When SiH3Br/Mo5Si3(110) (Si-terminated) is calculated with rev-vdW-DF2, the shortest Si–Mo bond length between adsorbate and surface is 2.53 Å, the shortest H–Mo bond length between adsorbate and surface is 1.79 Å, the max. Si-H bond length (adsorbate) is 1.73 Å and the internal Si-Br bond length of the adsorbate is 2.27 Å.
We ran harmonic transition-state theory on RPBE//rev-vdW-DF2 on the reaction Ir(cyclo[CH2CHCHCHCHCH])(MeCp)* → Ir(MeCp)* + cyclo[CH2CHCHCHCHCH]* on Ir(111) (remark: the barrier may be far too high, as the path may not begin at the reactant's lowest pose) and found that its base-10 logarithm of the forward reaction rate constant in s⁻¹ at 200 °C is 10.9, its base-10 logarithm of the forward reaction rate constant in s⁻¹ at 300 °C is 11.5, its base-10 logarithm of the forward reaction rate constant in s⁻¹ at 400 °C is 11.9 and its log10 of the reverse rate coefficient in s⁻¹ per surface site at 300 °C, for unit coverages of the reacting species is -3.9.
When dissociative electron ionisation of an isolated TiF(OH)2 molecule giving neutral Ti(OH)2, F⁺ and 2 outgoing electrons is calculated with ωB97M-V//ωB97X-D3(BJ) (remark: not checked against measurements), the thermochemical onset at 0 K is 23.77 eV.
We ran ωB97M-V//ωB97X-D3(BJ) on the gas-phase dissociative electron attachment e⁻ + In(dmp) → In⁻ + dmp (dmp: 3-dimethylaminopropyl) (remark: not checked against measurements; an atom's spin-orbit lowering may be too small) and found that its thermochemical onset at 0 K is 2.23 eV.